Hf2LaNaO6 (space group P4/mmm) | revPBE (remark: doubtful: it includes the strain energy of another functional's geometry) | E_form: -3.02 eV/atom
ZrTiO4 (space group Cmmm) | GGA-PBEsol | E_form: -3.28 eV/atom; vs experimental value: ZrTiO4 (Pbcn): formation enthalpy = -2024.1 kJ/mol (298 K)